Al1 Fe3 Ga1 in No. 166
functional: SOGGA
remark: doubtful: it includes the strain energy of another functional's geometry
E_f: -0.16 eV atom⁻¹

F6 Ni1 Rh1 in No. 148, neutral fluorine self-interstitial, periodic cell with 32 atoms
functional: HISS
calculated E_LUMO − E_HOMO: 2.985 eV
net spin magnetisation per cell: 11 Bohr magnetons
highest spin magnetic moment among all atomic sites: 1.808 Bohr magnetons

Ag1 In8(1 1 0) surface in No. 139, 13.9-Å-thick slab
functional: PET-MAD-S 1.6 (machine-learned potential)
specific surface energy: 0.34 J m⁻²

Ni6SiSb in P4/mmm, Ge substituting for Sb, 1 in 4
functional: hybrid DFT (HSE06)
DOS near EF (about ±0.4 eV): 0.311 states/eV per atom

Ir2 Sc3 Zn1(1 0 1) surface in No. 123, 9.1-Å-thick slab
functional: hybrid DFT (HSE06)
remark: doubtful: it includes the strain energy of another functional's geometry
specific surface energy: 2.15 J m⁻²

Ba6As4BiSb in P31m
functional: PET-OMAD-S (machine-learned potential)
Voigt–Reuss–Hill shear modulus: 14.03 GPa
Hill-averaged Young's modulus: 36.51 GPa
highest Gamma-point phonon wavenumber of the calculated cell: 190.8 cm^-1
mixing energy relative to Ba₃As₂Bi and Ba₃As₂Sb in the P6̄2m structure: 0.937 meV per atom
Hill-averaged Poisson ratio: 0.301
longitudinal sound speed in the polycrystalline material: 3.034 km/s

Ag1 Au3 Sn3 in No. 148, silver-site cadmium, 1-in-4 replacement
functional: DFT (r2SCAN)
unit cell dimension a: 8.116 Å
unit-cell edge length c: 17.53 Å
average distance from the impurity site to the 12 nearest atoms: 3.117 Å
relative change in mean atomic volume: 0.776 %

Cd3ZnSTe3 in Amm2, neutral Te vacancy (next to 3 Cd and 1 Zn), 32-atom cell, from the pure elements
functional: r2SCAN+SOC
remark: doubtful: it includes the strain energy of another functional's geometry
energy of formation: 1.90 eV

PdNi3GeSi in P3m1, Pt substituting for Pd, 1 in 6
functional: rev-vdW-DF2
DOS near EF (about ±0.4 eV): 0.507 states/eV per atom

Li1 Na1 Te2 Zn1 in No. 156
functional: PET-MAD-S 1.6 (machine-learned potential)
E_f: -0.94 eV atom⁻¹

Ge3 O1 Zr5 in No. 193
functional: DFT (r2SCAN)
unit cell dimension a: 8.002 Å
unit-cell edge length c: 5.622 Å

C2 Hf4 In1 Zn1 in No. 187, neutral zinc-on-hafnium antisite (site 1 of 2), relative to the pure elements, supercell of 32 atoms
functional: hybrid DFT (HSE06)
remark: doubtful: it includes the strain energy of another functional's geometry
energy of formation: 3.44 eV

YAuSi in P31m, Ag substituting for Au, 1 in 9
functional: r2SCAN+SOC
energy of substitution: 0.64 eV

O5 Ti1 W1(0 1 0) surface in No. 8, 9.4-Å-thick slab
functional: HISS
E_vac − E_VBM: 8.22 eV

Ni5 Pt3 in No. 123
functional: DFT (r2SCAN)
magnetic moment per atom: 0.61 μB per atom

O3 W1 in No. 185, oxygen-site nitrogen (next to 1 W), 1-in-18 replacement
functional: DFT (r2SCAN)
calculated E_LUMO − E_HOMO: 0.547 eV